First-principles data

Calculations on the (103) surface of NiPd3 (space group P4/mmm) with r²SCAN yield a workfunction of 4.82 eV.

Calculations on the (110) surface of RbCuSi2 (space group Fd-3m) with r²SCAN yield a workfunction of 2.61 eV.

Calculations on the (001) surface of Ba4Cu5Ag (space group P21/m) with r²SCAN yield a workfunction of 2.37 eV.

With r²SCAN, we obtain for the (110) AlBeNi2 surface (space group #225) (ISPIN = 1) a workfunction of 4.96 eV.

With rev-vdW-DF2, we obtain for the (100) Mo2Te3 surface (space group #12) a workfunction of 4.44 eV.

With r²SCAN, we obtain for the (001) Fe2Ga surface (space group #123) a workfunction of 4.47 eV.

With r²SCAN, we obtain for the (10-11) AuPb4Pt3 surface (space group #164) a workfunction of 4.15 eV.

With r2SCAN+rVV10, we obtain for the (100) BaCa2O7Ru2 surface (space group #36) a workfunction of 2.89 eV.